NaCl-type ILi; r²SCAN+rVV10; ΔHf -1.4 eV atom⁻¹; vs measured: formation enthalpy -271 kJ/mol (cubic)
LuPaTc2 [Fm-3m]; GGA-PBEsol; ΔHf -0.2 eV atom⁻¹
Br2Cl2IK [I4cm]; r²SCAN+rVV10; ΔHf -0.9 eV atom⁻¹
BBaRu [P4/nmm], no spin; r²SCAN; ΔHf -0.3 eV atom⁻¹
KLiO [P63/mmc]; B3LYP; ΔHf -1.5 eV atom⁻¹
Ag44O15 [P2/m]; r²SCAN; ΔHf -0.1 eV atom⁻¹
Br6OSW [C2]; r²SCAN+rVV10; ΔHf -0.6 eV atom⁻¹
NbMoIr5Pt [Amm2]; LDA; ΔHf -0.5 eV atom⁻¹
F20K5V3 [P-1]; r²SCAN; ΔHf -3.0 eV atom⁻¹
KNaSn4 [F-43m]; r²SCAN; ΔHf -0.1 eV atom⁻¹
Br4I2Rb2Sn [I4/m]; r²SCAN+rVV10; ΔHf -1.3 eV atom⁻¹
tetragonal AgI [P4/nmm]; r²SCAN+D4; ΔHf -0.3 eV atom⁻¹; vs measured: AgI (hexagonal, P63mc): formation enthalpy -0.321 eV/atom (298 K)
KCaIrH6 [P3m1]; r²SCAN; ΔHf -0.6 eV atom⁻¹
Br2IrO [Immm]; vdW-DF3-opt2; ΔHf -0.4 eV atom⁻¹
BiS2 [C2/m]; r²SCAN+rVV10; ΔHf -0.4 eV atom⁻¹
Pb3Th [Pm-3m]; r²SCAN+rVV10; ΔHf -0.3 eV atom⁻¹